Simulation summary

Formula & Space group & System & Theory & Remark & Result & experimental value \\
\hline
monoclinic CdGeO$_5$Si & C2/c, No. 15 & - & r²SCAN+D3(BJ) & doubtful: it includes the strain energy of another functional's geometry & energy of formation -2.11 eV per atom & - \\
Ta3NbC2Se4 & Cm & - & r²SCAN+D3(BJ) & - & density of states within about 0.4 eV of the Fermi level 0.207 states/eV per atom; highest zone-centre vibration of the computed cell 619.2 cm⁻¹; energy of mixing from Nb2CSe2 and Ta2CSe2 in the R-3m structure -2.614 meV/atom & - \\
monoclinic SbScSe$_3$ & P2$_1$/m, No. 11 & - & PET-OMAD-S+D3(BJ) (machine-learned potential) & - & volume 24.3 Å³ per atom & - \\
orthorhombic IrSi$_2$Ti & Pmc2$_1$, No. 26 & - & PBEsol & - & density of states within about 0.2 eV of the Fermi level 0.610 states/eV per atom; shear modulus (Hill average) 67.77 GPa; Young's modulus (Hill average) 181.5 GPa; Poisson's ratio (Hill average) 0.339; longitudinal speed of sound in a polycrystal 5.613 km/s; transverse speed of sound in a polycrystal 2.769 km/s & - \\
NaTlIn2Cl4 & P2/m & - & r²SCAN & - & density 4.106 g/cm³; mean distance to the nearest neighbour 3.021 Å; lattice constant a 7.640 Å; lattice constant b 4.335 Å; lattice constant c 7.717 Å; β of the conventional cell 108.7 ° & - \\
tetragonal GaGeMn & P4/nmm, No. 129 & -2.4% isotropic strain within the (100) plane & r²SCAN+rVV10 & - & net moment 0.90 μB per atom & unstrained GaGeMn (Cu2Sb type, P4/nmm): saturation moment per atom = 0.553 μB \\
tetragonal Al$_2$Co$_3$Cu & P4mm, No. 99 & -3% isotropic strain within the (001) plane & PBEsol & - & lattice constant a 2.707 Å; lattice constant c 9.173 Å; density 7.268 g/cm³; mean distance to the nearest neighbour 2.415 Å; shortest distance from Cu to its first shell of neighbours 2.459 Å; longest distance from Cu to its first shell of neighbours 3.174 Å & - \\
cubic AsCaCdNa & F-43m, No. 216 & - & SCAN+rVV10 & - & volume 23.7 Å³ per atom & - \\